First-principles data

- a shorted capacitor of wurtzite Al0.67Sc0.33N (0001) between Pt(111) electrodes, 8 cation planes thick, ordered alloy with zigzag chains of the rarer cation, fcc Pt strained to fit the film, single domain, with 1 N added for each outermost cation at its top interface, at the top electrode: spin-polarized r2SCAN+rVV10 on geometries relaxed without spin (remark: the same calculation in r2SCAN+rVV10 missed its lab check; an interface reacted; includes any change in the interface's bonding) change in the electron barrier on polarization switching (pointing away from the electrode minus toward it) 0.49 eV
- short-circuited TiN(111)/Zn0.67Mg0.33O(0001)/TiN(111) capacitor with a wurtzite film and Ti-terminated electrodes, 8 cation planes thick, ordered alloy with zigzag chains of the rarer cation, rock-salt TiN strained to fit the film, single domain: PBEsol with a finer k-mesh on r2SCAN+rVV10 geometries (remark: the same calculation in r2SCAN+rVV10 missed its lab check; the electrode is strained by up to 6.1%; an interface reacted; carriers spilled into the film in r2SCAN+rVV10, so barriers and fields reflect a pinned band edge, not the interface; includes any change in the interface's bonding) change in the electron barrier on polarization switching (pointing away from the electrode minus toward it) -1.31 eV
- short-circuited Ti(0001)/wurtzite AlN(0001)/Ti(0001) capacitor, 8 cation planes thick, hcp Ti strained to fit the film, single domain: RPBE on r2SCAN+rVV10 geometries (remark: the same calculation in r2SCAN+rVV10 missed its lab check; the electrode is strained by up to 5.9%; an interface reacted; includes any change in the interface's bonding) change in the electron barrier on polarization switching (pointing away from the electrode minus toward it) -1.02 eV
- w-Zn0.67Mg0.33O(0001) capacitor (Ir(111) electrodes, shorted, V = 0), 8 cation planes thick, ordered alloy with zigzag chains of the rarer cation, fcc Ir strained to fit the film, abrupt single-domain model: LDA on r2SCAN+rVV10 geometries (remark: the same calculation in r2SCAN+rVV10 missed its lab check; a band edge is near the Fermi level in r2SCAN+rVV10, so carriers may spill into the film; includes any change in the interface's bonding) change in the electron barrier on polarization switching (pointing away from the electrode minus toward it) -0.85 eV
- shorted metal-ferroelectric-metal structure of Pca2_1 Hf0.5Zr0.5O2(111) with Ru(0001) as top and bottom electrodes, 6 cation planes thick, ordered alloy, hcp Ru strained to fit the film, abrupt single-domain model, polarization counted from cubic fluorite, with 1 O added for each outermost cation at its top interface, at the bottom electrode: PBEsol with a finer k-mesh on r2SCAN+rVV10 geometries (remark: the same calculation in r2SCAN+rVV10 missed its lab check; includes any change in the interface's bonding) change in the electron barrier on polarization switching (pointing away from the electrode minus toward it) -0.16 eV
- a shorted capacitor of wurtzite Al0.67Sc0.33N (0001) on Ti-ended TiN(111) and under Ru(0001), 8 cation planes thick, ordered alloy with zigzag chains of the rarer cation, rock-salt TiN and hcp Ru strained to fit the film, abrupt single-domain model, at the top electrode: r2SCAN+rVV10 (remark: this method missed its lab check; the bottom electrode is strained by up to 5.6%; includes any change in the interface's bonding) change in the electron barrier on polarization switching (pointing away from the electrode minus toward it) -0.01 eV, change in the electron barrier on polarization switching (pointing away from the electrode minus toward it, scaled to a thick film) -0.01 eV, effective screening length 0.000 Å
- wurtzite AlN(0001) thin film sandwiched between VN(001) electrodes under short-circuit conditions, 8 cation planes thick, rock-salt VN strained to fit the film, abrupt single-domain model: PBEsol with a finer k-mesh on r2SCAN+rVV10 geometries (remark: the same calculation in r2SCAN+rVV10 missed its lab check; the electrode is strained by up to 7.3%; an electrode reconstructed; sensitive to spin; includes any change in the interface's bonding) change in the electron barrier on polarization switching (pointing away from the electrode minus toward it) -0.12 eV
- TiN/o-Hf0.5Zr0.5O2/TiN stack in short circuit ((001)-oriented Pca2_1 film, Ti-terminated (111) electrodes), 8 cation planes thick, ordered alloy, rock-salt TiN strained to fit the film, abrupt single-domain model, polarization counted from cubic fluorite, with 1/6 O added for each outermost cation at its top interface, at the bottom electrode: LDA on r2SCAN+rVV10 geometries (remark: the same calculation in r2SCAN+rVV10 missed its lab check; sensitive to spin; includes any change in the interface's bonding) change in the electron barrier on polarization switching (pointing away from the electrode minus toward it) 0.25 eV
- a shorted capacitor of polar (Pca21) Hf0.5Zr0.5O2 (001) between O-ended IrO2(100) electrodes, 8 cation planes thick, ordered alloy, rutile IrO2 strained to fit the film, abrupt single-domain model, polarization counted from cubic fluorite: spin-polarized r2SCAN+rVV10 on geometries relaxed without spin (remark: the same calculation in r2SCAN+rVV10 missed its lab check; includes any change in the interface's bonding) change in the electron barrier on polarization switching (pointing away from the electrode minus toward it) 1.77 eV
- a shorted capacitor of wurtzite GaN (0001) between Ti(0001) electrodes, 8 cation planes thick, hcp Ti strained to fit the film, single domain: r2SCAN+rVV10 (remark: this method missed its lab check; an electrode reconstructed; an interface reacted; carriers spilled into the film in r2SCAN+rVV10, so barriers and fields reflect a pinned band edge, not the interface; includes any change in the interface's bonding) change in the electron barrier on polarization switching (pointing away from the electrode minus toward it) -1.31 eV, change in the electron barrier on polarization switching (pointing away from the electrode minus toward it, scaled to a thick film) -1.24 eV, effective screening length -0.041 Å
- shorted metal-ferroelectric-metal structure of Pca2_1 ZrO2(001) with Ir(111) as top and bottom electrodes, 8 cation planes thick, fcc Ir strained to fit the film, abrupt single-domain model, polarization counted from cubic fluorite: TASK on r2SCAN+rVV10 geometries (remark: the same calculation in r2SCAN+rVV10 missed its lab check; the electrode is strained by up to 6.2%; includes any change in the interface's bonding) change in the electron barrier on polarization switching (pointing away from the electrode minus toward it) 0.30 eV
- shorted metal-ferroelectric-metal structure of Pca2_1 Hf0.5Zr0.5O2(001) with W(110) as top and bottom electrodes, 8 cation planes thick, ordered alloy, bcc W strained to fit the film, abrupt single-domain model, polarization counted from cubic fluorite, with 1/2 O added for each outermost cation at its top interface, at the bottom electrode: PBEsol on r2SCAN+rVV10 geometries (remark: the same calculation in r2SCAN+rVV10 missed its lab check; includes any change in the interface's bonding) change in the electron barrier on polarization switching (pointing away from the electrode minus toward it) -0.32 eV
- a shorted capacitor of polar (Pca21) ZrO2 (001) between N-ended MoN(0001) electrodes, 8 cation planes thick, NiAs-type MoN strained to fit the film, abrupt single-domain model, polarization counted from cubic fluorite: spin-polarized r2SCAN+rVV10 on geometries relaxed without spin (remark: the same calculation in r2SCAN+rVV10 missed its lab check; the electrode is strained by up to 7.6%; an electrode reconstructed; includes any change in the interface's bonding) change in the electron barrier on polarization switching (pointing away from the electrode minus toward it) -1.48 eV
- shorted SrVO3(001)/KNbO3(001)/SrVO3(001) MFM stack (tetragonal P4mm ferroelectric, VO2 electrode termination), 17 cation planes thick, ending in KO, cubic perovskite SrVO3 strained to fit the film, abrupt single-domain model: PBEsol with a finer k-mesh on r2SCAN+rVV10 geometries (remark: the same calculation in r2SCAN+rVV10 missed its lab check; sensitive to the k-mesh; sensitive to spin; carriers spilled into the film in r2SCAN+rVV10, so barriers and fields reflect a pinned band edge, not the interface; includes any change in the interface's bonding) change in the electron barrier on polarization switching (pointing away from the electrode minus toward it) 0.09 eV
- Pt(001)/P4mm-BaTiO3(001)/Pt(001) junction in short circuit, 13 cation planes thick, ending in BaO, fcc Pt strained to fit the film, abrupt single-domain model: r2SCAN+rVV10 (remark: this method missed its lab check; includes any change in the interface's bonding) change in the electron barrier on polarization switching (pointing away from the electrode minus toward it) -0.43 eV, change in the electron barrier on polarization switching (pointing away from the electrode minus toward it, scaled to a thick film) -0.37 eV, effective screening length -0.048 Å
- short-circuited Re(0001)/wurtzite GaN(0001)/Re(0001) capacitor, 8 cation planes thick, hcp Re strained to fit the film, abrupt single-domain model: r2SCAN+rVV10 (remark: this method missed its lab check; includes any change in the interface's bonding) change in the electron barrier on polarization switching (pointing away from the electrode minus toward it) -0.91 eV, change in the electron barrier on polarization switching (pointing away from the electrode minus toward it, scaled to a thick film) -0.88 eV, effective screening length -0.029 Å
- shorted metal-ferroelectric-metal structure of Pca2_1 Hf0.5Zr0.5O2(001) with Mo(110) as top and bottom electrodes, 8 cation planes thick, ordered alloy, bcc Mo strained to fit the film, abrupt single-domain model, polarization counted from cubic fluorite, with W in place of all the outermost cations and 1 O added for each outermost cation at its top interface, at the bottom electrode: r2SCAN+rVV10 (remark: this method missed its lab check; includes any change in the interface's bonding) change in the electron barrier on polarization switching (pointing away from the electrode minus toward it) 0.21 eV, change in the electron barrier on polarization switching (pointing away from the electrode minus toward it, scaled to a thick film) 0.23 eV, effective screening length 0.019 Å
- TiB2/o-HfO2/TiB2 stack in short circuit ((001)-oriented Pca2_1 film, B-terminated (0001) electrodes), 8 cation planes thick, AlB2-type TiB2 strained to fit the film, abrupt single-domain model, polarization counted from cubic fluorite: LDA on r2SCAN+rVV10 geometries (remark: the same calculation in r2SCAN+rVV10 missed its lab check; includes any change in the interface's bonding) change in the electron barrier on polarization switching (pointing away from the electrode minus toward it) -0.45 eV
- short-circuited TiN(001)/KNbO3(001)/TiN(001) heterostructure with KNbO3 in the tetragonal P4mm phase, 17 cation planes thick, ending in NbO2, rock-salt TiN strained to fit the film, abrupt single-domain model: RPBE on r2SCAN+rVV10 geometries (remark: the same calculation in r2SCAN+rVV10 missed its lab check; the electrode is strained by up to 6.0%; sensitive to the k-mesh; carriers spilled into the film in r2SCAN+rVV10, so barriers and fields reflect a pinned band edge, not the interface; includes any change in the interface's bonding) change in the electron barrier on polarization switching (pointing away from the electrode minus toward it) 0.03 eV
- a shorted capacitor of tetragonal (P4mm) KNbO3 (001) between VN(001) electrodes, 17 cation planes thick, ending in NbO2, rock-salt VN strained to fit the film, abrupt single-domain model: PBEsol with a finer k-mesh on r2SCAN+rVV10 geometries (remark: the same calculation in r2SCAN+rVV10 missed its lab check; sensitive to the k-mesh; carriers spilled into the film in r2SCAN+rVV10, so barriers and fields reflect a pinned band edge, not the interface; includes any change in the interface's bonding) change in the electron barrier on polarization switching (pointing away from the electrode minus toward it) 0.04 eV
- ZrN/o-HfO2/ZrN stack in short circuit ((001)-oriented Pca2_1 film, Zr-terminated (111) electrodes), 8 cation planes thick, rock-salt ZrN strained to fit the film, abrupt single-domain model, polarization counted from cubic fluorite: PBEsol on r2SCAN+rVV10 geometries (remark: the same calculation in r2SCAN+rVV10 missed its lab check; the electrode is strained by up to 6.9%; includes any change in the interface's bonding) change in the electron barrier on polarization switching (pointing away from the electrode minus toward it) 0.43 eV
- short-circuited TiN(111)/AlN(0001)/TiN(111) capacitor with a wurtzite film and Ti-terminated electrodes, 6 cation planes thick, rock-salt TiN strained to fit the film, abrupt single-domain model: RPBE on r2SCAN+rVV10 geometries (remark: the same calculation in r2SCAN+rVV10 missed its lab check; the film is so thin that its interfaces distort its middle; sensitive to spin; includes any change in the interface's bonding) change in the electron barrier on polarization switching (pointing away from the electrode minus toward it) -0.27 eV
- w-Al0.67Sc0.33N(0001) capacitor (Al(111) electrodes, shorted, V = 0), 8 cation planes thick, ordered alloy with zigzag chains of the rarer cation, fcc Al strained to fit the film, abrupt single-domain model, with 2/3 N added for each outermost cation at its top interface, at the top electrode: RPBE on r2SCAN+rVV10 geometries (remark: the same calculation in r2SCAN+rVV10 missed its lab check; an electrode reconstructed; includes any change in the interface's bonding) change in the electron barrier on polarization switching (pointing away from the electrode minus toward it) 0.00 eV
- MFM capacitor at 0 V (ferroelectric: Pca21 ZrO2 (111), both electrodes: Ni (111)), 6 cation planes thick, fcc Ni strained to fit the film, abrupt single-domain model, polarization counted from cubic fluorite: LDA on r2SCAN+rVV10 geometries (remark: the same calculation in r2SCAN+rVV10 missed its lab check; includes any change in the interface's bonding) change in the electron barrier on polarization switching (pointing away from the electrode minus toward it) -0.03 eV